{"compound": "Y2VO4(PO4)", "space_group": "I-4m2", "method": "r²SCAN", "remark": "signs depend on the cell's orientation", "d15 [pC/N]": -4.7, "d31 [pC/N]": 0.4}